Simulation summary

A Si atom (in C5H15N2Si; bonded to 2 N and C, and to O of the surface) of the adsorbed product of the step O-H* + SiMe2(NMe2)2 → O-SiMe(NMe2)2* + CH4 on amorphous SiO2 with 4.1 OH per nm² (coverage 0.69 per nm²) was studied in r²SCAN ΔSCF on r²SCAN+rVV10 geometries (remark: its lab check passed, but had no case like this; one small patch, and a learned potential made the glass; the surface is metastable, as it has a lower form; the product may have lower forms), where its Si 2p3/2 core-electron binding energy (CEBE) from the adsorbate-free substrate's vacuum level on a scale anchored to one measured line equals 107.05 eV, its Si 2p3/2 relative binding energy (substrate line set to zero) equals -1.81 eV, its Si 2p3/2 CLS in the initial-state approximation, relative to the substrate peak equals -1.57 eV and its relaxation contribution to the Si 2p3/2 chemical shift with respect to the substrate peak equals -0.24 eV.
Within r²SCAN ΔSCF on r²SCAN+rVV10 geometries, a Si atom (bonded to 2 H and 2 Cl, and to N of the surface) of intact adsorbed SiH2Cl2 on NH$_2$/H-terminated Si(100)-(2×1) (one of each per dimer, all NH$_2$ on the same side of the dimer row) (surface concentration Γ = 0.85 nm⁻²) (remark: its lab check passed, but had no case like this; at best metastable, as a reacted form is lower) is found to have a Si 2p3/2 core-electron binding energy (CEBE) from the adsorbate-free substrate's vacuum level on a scale anchored to one measured line of 106.01 eV, a Si 2p3/2 relative binding energy (substrate line set to zero) of 2.76 eV, a Si 2p3/2 CLS in the initial-state approximation, relative to the substrate peak of 1.28 eV and a relaxation contribution to the Si 2p3/2 chemical shift with respect to the substrate peak of 1.48 eV.